DFT results

compound & symmetry & case & functional & remark & result \\
\hline
MgN6Ti5 & C2/m & - & vdW-DF3-opt2 & - & density of electronic states g(E) within roughly 0.4 eV on either side of the Fermi level 0.319 states/eV per atom \\
B4C3Fe4Y3 & I4/mmm & F-on-B substitution (F_B) (site 1 of 2), doped with 12.5% fluorine & r2SCAN & - & density of electronic states g(E) within roughly 0.4 eV on either side of the Fermi level 0.431 states/eV per atom; spin polarization near the Fermi level -39.33 %; total magnetic moment per cell 18.59 μB; maximum local spin moment 2.610 μB \\
La2Os4Ga3CuC2 & I4mm & - & r2SCAN+SOC & - & density of electronic states g(E) within roughly 0.4 eV on either side of the Fermi level 0.320 states/eV per atom \\
Rh & Fm-3m & Ni at a substitutional site (Ni_Rh), 1 out of 27 & AM05 & - & density of electronic states g(E) within roughly 0.4 eV on either side of the Fermi level 1.466 states/eV per atom \\
BaCaIr2N2 & P-4m2 & - & TM & - & density of electronic states g(E) within roughly 0.4 eV on either side of the Fermi level 0.350 states/eV per atom \\
Sc3RhZn8 & Cm & - & r2SCAN & - & density of electronic states g(E) within roughly 0.4 eV on either side of the Fermi level 0.470 states/eV per atom \\
Ir2Pt6GeSi7 & Pm & neutral Si vacancy (site 2 of 7), 32-atom cell & LDA & - & density of electronic states g(E) within roughly 0.4 eV on either side of the Fermi level 0.260 states/eV per atom \\
CoIn2Zr6 & P-62m & Mg-on-In substitution (Mg_In), doped with 25% magnesium & PBEsol & - & density of electronic states g(E) within roughly 0.4 eV on either side of the Fermi level 1.131 states/eV per atom \\
MoV3W3 & P-1 & - & PBEsol & - & density of electronic states g(E) within roughly 0.4 eV on either side of the Fermi level 0.737 states/eV per atom \\
GeNiV & P63mc & Cr-on-vanadium substitution (Cr_V), 1 out of 12 & r2SCAN & doubtful: the cells may be in different spin or electronic states, so their differences needn't come from the stated change & density of electronic states g(E) within roughly 0.4 eV on either side of the Fermi level 0.699 states/eV per atom; spin polarization near the Fermi level 3.59 %; total magnetic moment per cell 6.101 μB \\
ScZr5Ru4 & P4/mmm & Hf substituting for Zr (site 3 of 3), 1 in 20 & PBEsol & - & density of electronic states g(E) within roughly 0.4 eV on either side of the Fermi level 0.766 states/eV per atom \\
ordered Pt4Zn0.5Cd2.5Al & Amm2 & - & PBEsol & - & density of electronic states g(E) within roughly 0.4 eV on either side of the Fermi level 0.249 states/eV per atom; maximum zone-centre phonon frequency ω_max of the modelled cell 277.7 1/cm; energy relative to the composition-weighted average of Pt4Zn3Al and Pt4Cd3Al in their I4/mmm forms 26.21 meV atom⁻¹ \\
Al6Co2Ni3Rh & P4mm & Fe-on-Rh substitution (Fe_Rh), 1 out of 4 & BEEF-vdW & - & density of electronic states g(E) within roughly 0.4 eV on either side of the Fermi level 0.465 states/eV per atom; spin polarization near the Fermi level 5.70 %; maximum local spin moment 0.234 μB \\
AlCo4Sc & F-43m & Cu-on-Co substitution (Cu_Co), 1 out of 16 & HSE06 & doubtful: the cells may be in different spin or electronic states, so their differences needn't come from the stated change & density of electronic states g(E) within roughly 0.4 eV on either side of the Fermi level 0.341 states/eV per atom; spin polarization near the Fermi level 4.56 %; total magnetic moment per cell 23.09 μB; maximum local spin moment 1.851 μB \\
Pt2RhZn & Cmmm & Co-on-Rh substitution (Co_Rh), 1 out of 8 & r2SCAN & - & density of electronic states g(E) within roughly 0.4 eV on either side of the Fermi level 0.699 states/eV per atom; spin polarization near the Fermi level -3.90 %; total magnetic moment per cell 1.478 μB; maximum local spin moment 2.155 μB \\
ordered CdSnSe1.25S0.25Te0.5 & I4mm & - & PBEsol & - & density of electronic states g(E) within roughly 0.4 eV on either side of the Fermi level 0.210 states/eV per atom; energy relative to the composition-weighted average of Cd2Sn2Se3Te and Cd2Sn2S3Te in their P4mm forms 3.031 meV atom⁻¹ \\